Compound & Space group & Method & Remark & Energy of formation [eV per atom] \\
\hline
CoPdAu$_2$In & No. 156 & HSE06 hybrid DFT & not the ground state & -0.2 \\